Computed values

We ran ωB97M-V//r²SCAN+rVV10 on the reaction Al(Me2amd)* + 2 F* → Al vacancy + AlF2(Me2amd)(g) (Me2amd = N,N'-dimethylacetamidinate) at a top Al atom (originally bonded to 3 F and 3 O) on F-terminated α-Al$_{2}$O$_{3}$(0001) (10.2 F/nm²) (1.37 nm² cell of a rebuilt version of the surface) (remark: not checked against measurements; the starting site has a lower form; the surface has many rebuilt forms, and lower ones may exist) and found that its desorption energy of the etching product is 5.49 eV. When the reaction ScCl3* → Sc vacancy + ScCl3(g) at a top Sc atom (originally bonded to 6 F) on ScF$_{3}$(100) surface at a six-coordinate site (surface area of 1.62 nm² per cell) is calculated with r²SCAN+rVV10 (remark: not checked against measurements; a state may be metastable; includes a rearrangement of the surface; the vacancy's form may be peculiar to r2SCAN+rVV10), the desorption energy of the etching product is 4.28 eV. When the reaction Zr(HCOO)3* + F* → Zr vacancy + ZrF(HCOO)3(g) at a top Zr atom (originally bonded to already come out onto the surface, 6.4 Å from its site, and has 6 F) on fluorinated monoclinic ZrO2(-111), with 18.0 F per nm² (in a rebuilt form of the surface, 1.33 nm² cell) is calculated with rev-vdW-DF2//r²SCAN+rVV10 (remark: not checked against measurements; includes a rearrangement of the surface; the surface has many rebuilt forms, and lower ones may exist; the surface is metastable, as it has a lower form), the desorption energy of the etching product is 2.96 eV. When the reaction ZnCl2(CH3CN)* + 2 H* (on O) → Zn vacancy holding 2 H + ZnCl2(CH3CN)(g) at a top Zn atom (originally bonded to 3 O) on bare wurtzite ZnO(10-10) (1.34 nm² cell) is calculated with ωB97M-V//r²SCAN+rVV10 (remark: not checked against measurements; a state may be metastable), the desorption energy of the etching product is 3.20 eV. We ran r²SCAN+rVV10 on the reaction Zr(hfac)3* + F* → ZrF(hfac)3(g) at the added Zr atom (originally bonded to 6 F) on β-phase ZrF$_{4}$(100) with a single added ZrF$_{4}$ unit (surface area of 1.54 nm² per cell) (remark: not checked against measurements; crowded by its periodic images) and found that its desorption energy of the etching product is 2.80 eV. When the reaction Zr(hfac)2* + 2 F* → Zr vacancy + ZrF2(hfac)2(g) at a top Zr atom (originally bonded to 6 F) on ZrF$_{4}$ (β polymorph), (-111) surface (surface area of 1.80 nm² per cell) is calculated with ωB97M-V//r²SCAN+rVV10 (remark: not checked against measurements), the desorption energy of the etching product is 2.31 eV. We ran ωB97M-V//r²SCAN+rVV10 on the reaction Mg(CH3CN)* + 2 Cl* → Mg vacancy + MgCl2(CH3CN)(g) at a top Mg atom (originally bonded to 5 Cl) on (10-14)-oriented MgCl$_{2}$ surface (surface area of 1.56 nm² per cell) (remark: not checked against measurements) and found that its desorption energy of the etching product is 3.22 eV. We ran rev-vdW-DF2//r²SCAN+rVV10 on the reaction Mn(CO)* + 2 Cl* → Mn vacancy + MnCl2(CO)(g) at a top Mn atom (originally bonded to 5 Cl) on MnCl2(10-14) (1.58 nm² cell) (remark: not checked against measurements) and found that its desorption energy of the etching product is 2.31 eV.